Simulation summary

| Crystal | Symmetry | Theory | Remark | Result |
|---|---|---|---|---|
| Cu$_2$ZnGeTe$_2$S$_2$ | Fmm2 | HSE | - | theoretical E$_g$ (direct) 0.45 eV; theoretical fundamental gap including spin–orbit effects 0.41 eV; theoretical minimum vertical band gap in the presence of SOC 0.47 eV |
| YCu3Se3 | R-3 | r²SCAN | - | K/G 2.52; longitudinal sound velocity 4.07 km/s; shear wave velocity 2.07 km/s; average sound velocity 2.32 km/s; Θ$_D$ 256 K; minimum lattice contribution to the thermal conductivity 0.63 W/mK |
| Sr$_2$MnPt$_3$Si$_4$ | P$\bar{4}$m2 | r²SCAN | - | saturation magnetic polarisation J$_s$ 0.22 T; spin polarization at E$_F$ 6 % |
| Y$_4$Mg$_5$ | I4/mmm | r²SCAN | - | unscreened Drude plasma energy 2.35 eV; minimum unscreened plasma energy over polarizations 2.26 eV; lowest plasmon excitation energy 11.30 eV; Q$_{LSP}$ (−ε′/ε″) at 633 nm 0.55; solar absorptance of an opaque sample 37 %; visible light transmittance of a 10 nm film 31 % |
| Na$_3$Pu$_2$Cl$_8$ | C2/m | r2SCAN+rVV10 shifted to the HSE06 gap | - | theoretical blueshift of the absorption onset from the bandgap 0.02 eV; absorption threshold for vertical transitions at α = 10 μm⁻¹ 0.54 eV; α at 589 nm (direct transitions only) 1.3 per μm |
| NbCoNiB$_2$ | I$\bar{4}$m2 | r²SCAN | - | volume per atom 9.6 Å3/atom |
| Rb$_2$LiPCl$_6$ | Fm$\bar{3}$m | r2SCAN+rVV10 | - | E_above_hull 48 meV atom⁻¹; crystal binding energy relative to isolated atoms 3.11 eV per atom; theoretical density 2.89 g/cm^3 |
| La$_3$P | Pnma | r2SCAN+rVV10 | - | CIE L* 82; color coordinate a* 0.00; CIELAB b* (+ yellow, − blue) 12; CIELAB chroma C* 12 |
| CuAu2InTe4 | I-42m | r2SCAN+rVV10 | - | DOS(E$_F$) (with SOC) 0.53 per eV per atom |
| NaLuSiO$_4$ | Pnma | r²SCAN | - | electron effective mass for density of states calculations 0.49 m0; N$_C$ (300 K) 8.6e+18 per cm³; CB1–CB2 separation 1.02 eV; valence-band hole effective mass 4.5 m0; valence-band density-of-states effective mass 5.6 m0; N$_V$ (300 K) 3.4e+20 per cm³ |
| Rb2Na3TlI6 | C2/m | r2SCAN+rVV10 | - | formation energy from the elements -1.41 eV per atom |
| CuSe$_3$Br | Pmna | r²SCAN | - | Cu 3d electron count per atom (filled states) 9.8; centroid of the occupied Cu 3d PDOS (E$_{VBM}$ = 0) -1.43 eV; Se 4p electron count per atom (filled states) 4.0; centroid of the occupied Se 4p PDOS (E$_{VBM}$ = 0) -3.65 eV; Br 4p electron count per atom (filled states) 5.6; centroid of the occupied Br 4p PDOS (E$_{VBM}$ = 0) -2.70 eV |
| CsVSbI$_6$ | P312 | r2SCAN+U+rVV10 | - | in-plane electron effective mass m*$_{ab}$ 2.3 m0; electron m* (∥ c) 2.5 m0 |
| Ca$_3$BiAs | Pmmn | r2SCAN+rVV10 | - | principal component of the electric field gradient at the bismuth site -22.8 ×10²¹ V/m²; electric field gradient asymmetry η at the bismuth nucleus 0.18; absolute value of eQV_zz/h at the bismuth nucleus 233 MHz; maximum bismuth nuclear quadrupole resonance (NQR) frequency 38.7 MHz; principal component of the electric field gradient at the arsenic site -2.57 ×10²¹ V/m²; electric field gradient asymmetry η at the arsenic nucleus 0.96 |
| LiCaLaS$_3$ | Pnma | r²SCAN | - | E_above_hull 49 meV atom⁻¹; crystal binding energy relative to isolated atoms 4.95 eV per atom; theoretical density 3.57 g/cm^3 |
| FeCo2 | C2/m | r²SCAN | - | saturation magnetic polarisation J$_s$ 2.28 T; spin polarization at E$_F$ -62 % |
| La$_6$ScIn$_5$ | P2/m | r²SCAN | - | first-neighbor distance r(La–La) 3.29 Å; minimum La–In interatomic distance 3.36 Å; minimum Sc–In interatomic distance 3.37 Å |
| magnesium indium selenide | P$\bar{1}$ | r2SCAN+rVV10 | - | ⟨V$_{Bader}$⟩(Mg) 6.5 Å³; ⟨V$_{Bader}$⟩(In) 19.8 Å³; ⟨V$_{Bader}$⟩(Se) 36.2 Å³ |
| CsRbLiI3 | Cmcm | r2SCAN+rVV10 | - | energy spacing of the two uppermost valence bands 0.00 eV |
| o-CsCu$_5$S$_3$ | - | r²SCAN | - | minimum Cu–S interatomic distance 2.19 Å; minimum Cs–S interatomic distance 3.59 Å |
| Rb$_3$Mg$_2$SnCl$_9$ | P$\bar{3}$m1 | r2SCAN + SOC | - | magnitude of the valence-band spin splitting 0.00 meV; spin-splitting parameter α of the valence band 0.00 eV Å; spin-splitting energy ΔE (CB) 0.00 meV; spin-splitting coefficient α for conduction electrons 0.00 eV Å |
| Ba$_2$MgV$_2$Si$_4$O$_{14}$ | P1 | r2SCAN+U | - | O 2p electron count per atom (filled states) 5.1; centroid of the occupied O 2p PDOS (E$_{VBM}$ = 0) -5.25 eV |
| Sr$_3$Cu$_2$TaO$_9$ | P$\bar{3}$m1 | HSE | - | theoretical band-gap energy 0.00 eV |
| NaHoCr$_2$O$_8$ | I$\bar{4}$m2 | r2SCAN shifted to the HSE06 gap | 4f levels left out | absorption threshold for vertical transitions at α = 1 μm⁻¹ 3.64 eV; theoretical blueshift of the absorption onset from the bandgap 0.16 eV; absorption threshold for vertical transitions at α = 10 μm⁻¹ 4.08 eV; α at 589 nm (direct transitions only) 0.00 per μm; ideal solar cell efficiency for a 0.5 μm thick absorber with direct absorption only 0.7 % |